Calculations on Sr5Sb3 [P63/mcm] with r2SCAN+rVV10 yield a states at the Fermi level of 0.039 per eV per atom.

Calculations on Pd$_6$PtAg$_2$ [C2/m, No. 12] with r²SCAN yield a states at the Fermi level of 1.10 per eV per atom.

With r²SCAN, we obtain for Pt$_2$Zn$_{13}$ [P$\bar{1}$, No. 2] a states at the Fermi level of 0.21 per eV per atom.

Calculations on FrHgF$_5$ [Imma, No. 74] with r²SCAN yield a states at the Fermi level of 0.42 per eV per atom.

With r²SCAN, we obtain for Ti5TaSn2 [I4/mmm] a states at the Fermi level of 0.73 per eV per atom.

Calculations on LaNi$_2$Ge [R$\bar{3}$m, No. 166] with r²SCAN yield a states at the Fermi level of 0.61 per eV per atom.

With r²SCAN, we obtain for Ba$_3$MgGa$_4$ [Pmmn, No. 59] a states at the Fermi level of 0.37 per eV per atom.

With r²SCAN, we obtain for Ag$_6$(AsF$_6$)F$_6$ [R$\bar{3}$, No. 148] a states at the Fermi level of 0.36 per eV per atom.

Calculations on Ca2NiZn2P3 [P63/mmc] with r²SCAN yield a states at the Fermi level of 0.25 per eV per atom.

Calculations on MgIr$_2$B$_2$ [Fddd, No. 70] with r²SCAN yield a states at the Fermi level of 0.079 per eV per atom.

With r²SCAN, we obtain for Sc7Au3N2 [Cmmm] a states at the Fermi level of 0.90 per eV per atom.

With r²SCAN, we obtain for FeNi$_2$Ir$_3$ [C2/m, No. 12] a states at the Fermi level of 0.93 per eV per atom.

With r²SCAN, we obtain for SrCuAl3 [I4mm] a states at the Fermi level of 0.34 per eV per atom.

Calculations on Ni3Pd3Pt2 [Immm] with r²SCAN yield a states at the Fermi level of 1.23 per eV per atom.

With r²SCAN, we obtain for ScPd$_5$P [P4/mmm, No. 123] a states at the Fermi level of 0.25 per eV per atom.

With r²SCAN, we obtain for CsCl-type MgHg a states at the Fermi level of 0.31 per eV per atom.

With r²SCAN, we obtain for LaTa$_2$Ru$_2$ [I4/mmm, No. 139] a states at the Fermi level of 0.74 per eV per atom.

With r2SCAN+U+rVV10, we obtain for Rb$_2$NiI$_5$ [I4mm, No. 107] a states at the Fermi level of 0.086 per eV per atom.

With r²SCAN, we obtain for BaLaAg$_2$ [P4/mmm, No. 123] a states at the Fermi level of 1.06 per eV per atom.

Calculations on SrRh$_2$PdGa$_4$ [R$\bar{3}$m, No. 166] with r²SCAN yield a states at the Fermi level of 0.42 per eV per atom.

Calculations on Ba$_2$Sr$_7$Ca$_3$ [P2/m, No. 10] with r²SCAN yield a states at the Fermi level of 0.64 per eV per atom.

With r²SCAN, we obtain for Mg$_4$In$_5$Ga [P4/mmm, No. 123] a states at the Fermi level of 0.37 per eV per atom.

Calculations on Pd7Pt2 [P-31m] with r²SCAN yield a states at the Fermi level of 1.48 per eV per atom.

With r²SCAN, we obtain for Zr$_6$Ga$_2$Al [P$\bar{6}$2m, No. 189] a states at the Fermi level of 0.72 per eV per atom.

With r²SCAN, we obtain for CaZn$_2$Ga [Amm2, No. 38] a states at the Fermi level of 0.32 per eV per atom.

With r²SCAN, we obtain for Ni$_6$Pt$_5$ [P1, No. 1] a states at the Fermi level of 0.73 per eV per atom.

With r²SCAN, we obtain for NbWCr$_4$ [F$\bar{4}$3m, No. 216] a states at the Fermi level of 1.19 per eV per atom.

Calculations on Ca$_6$Sb$_2$PS [P2$_1$/c, No. 14] with r2SCAN+rVV10 yield a states at the Fermi level of 0.21 per eV per atom.

Calculations on Cu$_5$Zn$_7$ [C2/m, No. 12] with r²SCAN yield a states at the Fermi level of 0.25 per eV per atom.

With r²SCAN, we obtain for BaCu$_2$GaGe [P4/nmm, No. 129] a states at the Fermi level of 0.53 per eV per atom.

Calculations on Ni$_2$Rh$_2$Zn$_3$ [C2/m, No. 12] with r²SCAN yield a states at the Fermi level of 0.61 per eV per atom.

Calculations on Sr$_3$Ag$_8$ [Immm, No. 71] with r²SCAN yield a states at the Fermi level of 0.36 per eV per atom.